First-principles data

* Al$_3$ZnY$_4$ [No. 44]: r²SCAN formation energy from the elements -0.43 eV per atom
* NaTlS$_2$O$_8$ [No. 12]: r²SCAN formation energy from the elements -1.47 eV per atom
* Bi$_2$NaRbO$_4$ [No. 5]: r²SCAN formation energy from the elements -1.43 eV per atom
* Cu$_2$AsTe$_4$ [No. 111]: r²SCAN+rVV10 formation energy from the elements 0.04 eV per atom
* LaNi2Ge2 [P4/nmm]: r²SCAN formation energy from the elements -0.70 eV per atom
* Np$_3$ScRb$_2$O$_{12}$ [No. 12]: r²SCAN+U formation energy from the elements -2.85 eV per atom
* Pd$_2$Ni$_2$TiZr$_2$As$_4$ [No. 6]: r²SCAN formation energy from the elements -0.84 eV per atom
* Sn$_6$PSe$_3$S$_2$ [No. 12]: r²SCAN+rVV10 formation energy from the elements -0.35 eV per atom
* Ga$_3$Pt$_4$ZrCa$_2$ [No. 115]: r²SCAN formation energy from the elements -0.97 eV per atom
* AgNi5Se8 [F-43m]: r²SCAN formation energy from the elements -0.30 eV per atom
* GaMoNbTi [No. 99]: r²SCAN formation energy from the elements -0.35 eV per atom
* Mg2Pt4Zn3 [C2/m]: r²SCAN formation energy from the elements -0.67 eV per atom
* ZnSrGe [No. 194]: r²SCAN formation energy from the elements -0.63 eV per atom
* Fe$_{21}$Mn$_2$B$_6$ [No. 225]: r²SCAN formation energy from the elements -0.11 eV per atom
* InBiCaCl$_6$ [No. 163]: r²SCAN+rVV10 formation energy from the elements -1.68 eV per atom
* Pb$_2$As$_2$Po$_5$ [No. 164]: r²SCAN+rVV10 formation energy from the elements -0.07 eV per atom
* C10H4F4O2 [P-1]: r²SCAN+rVV10 formation energy from the elements -0.27 eV per atom
* BiCrTe2 [R-3m]: r²SCAN+rVV10 formation energy from the elements -0.24 eV per atom
* C$_{13}$H$_{11}$CuN$_3$O$_2$S [No. 2]: r²SCAN+rVV10 formation energy from the elements -0.14 eV per atom
* LiCrCO$_7$S [No. 4]: r²SCAN+U formation energy from the elements -1.85 eV per atom
* Pd4Cu5B [C2/m]: r²SCAN formation energy from the elements -0.10 eV per atom
* Cd$_2$BiTlO$_6$ [No. 14]: r²SCAN formation energy from the elements -1.03 eV per atom
* La2CuAuAl6 [P4mm]: r²SCAN formation energy from the elements -0.61 eV per atom
* GaCuHfSc [No. 216]: r²SCAN formation energy from the elements -0.36 eV per atom